{"compound": "SiH2(NHtBu)2 adsorbed on fluorinated bixbyite In2O3(111), with 3.4 bridging F per nm²", "system": "molecular adsorption, coverage 0.56 nm⁻²", "method": "ωB97M-V//r2SCAN+rVV10", "remark": "not checked against measurements; at best metastable, as a reacted form is lower in r2SCAN+rVV10", "adsorption energy, defined as E(adsorbate/surface) − E(surface) − E(free adsorbate) [eV]": -2.10}
{"compound": "N2H4 on the Ge(100)-(2×1):Cl surface, one Cl on every dimer atom", "system": "molecular adsorption, coverage 0.78 nm⁻²", "method": "RPBE-D3//r2SCAN+rVV10", "remark": "not checked against measurements", "adsorption energy, defined as E(adsorbate/surface) − E(surface) − E(free adsorbate) [eV]": -0.46}
{"compound": "ClF3 on the (101) face of fluorinated anatase TiO2 with 5.2 terminal F and 5.2 bridging F per nm²", "system": "molecular adsorption, coverage 0.86 nm⁻²", "method": "r2SCAN+rVV10", "remark": "not checked against measurements", "adsorption energy, defined as E(adsorbate/surface) − E(surface) − E(free adsorbate) [eV]": -0.34}
{"compound": "Ru(acac)2(CO)2 adsorbed on Ru(0001) precovered with 13.2 Al per nm²", "system": "1.59 nm² cell, acac: acetylacetonate", "method": "optB88-vdW//rev-vdW-DF2", "remark": "the same calculation in rev-vdW-DF2 missed its lab check on clean surfaces; the surface itself rearranges; the search may have missed a lower arrangement of the layer", "energy of adsorption (negative = exothermic) [eV]": -3.70}
{"compound": "1,3-cyclohexadiene adsorbed on Rh(111) precovered with 3.0 CH2CHCH2 per nm²", "system": "1.01 nm² cell, chd: 1,3-cyclohexadiene", "method": "optB88-vdW//rev-vdW-DF2", "remark": "the same calculation in rev-vdW-DF2 missed its lab check on clean surfaces; the layer rearranges into a higher form than its reference, and a lower one may exist", "energy of adsorption (negative = exothermic) [eV]": -1.11, "change in adsorbate binding energy from the clean surface (positive = weakened, negative = strengthened) [eV]": 1.19}
{"compound": "Al(CH3)3 adsorbate on the Al-terminated (100) surface of RuAl precovered with 3.1 C₅H₅ per nm²", "system": "supercell area of 1.61 nm²", "method": "optB88-vdW//rev-vdW-DF2", "remark": "the same calculation in rev-vdW-DF2 missed its lab check on clean surfaces", "energy of adsorption (negative = exothermic) [eV]": -0.81}
{"compound": "Ti(OiPr)4 adsorbed on bare wurtzite ZnO(10-10)", "system": "molecular adsorption, coverage 0.54 nm⁻²", "method": "ωB97M-V//r2SCAN+rVV10", "remark": "not checked against measurements", "adsorption energy, defined as E(adsorbate/surface) − E(surface) − E(free adsorbate) [eV]": -3.77}